Simulation summary

Ge5SnS4Se2 (space group P-3m1) by HSE06 -> formation energy per atom -0.16 eV atom⁻¹
K2Li2SnTe4 (space group Fmm2) by HISS -> computed direct gap Eg,dir 2.232 eV